Vacancy-mediated migration of Zr in hexagonal TaB2 (tantalum diboride) (space group P6/mmm, hexagonal) (occupying the Ta lattice site, associated with a missing Ta atom) was studied in optB86b-vdW on r2SCAN geometries (remark: not checked against measurements), where its binding energy of the solute–vacancy pair (positive values mean binding) equals 0.00 eV.
Within RPBE on r2SCAN geometries, vacancy-mediated migration of Mo in hexagonal VN (vanadium(III) nitride) (space group P-6m2, hexagonal) (occupying the V lattice site, associated with a missing V atom) (remark: not checked against measurements) is found to have a binding energy of the solute–vacancy pair (positive values mean binding) of 0.42 eV.